Calculated properties

Within MACE-MPA-0 (machine-learned potential), AuSn (No. 11) is found to have an energy relative to the P63/mmc phase of 11.08 meV atom⁻¹.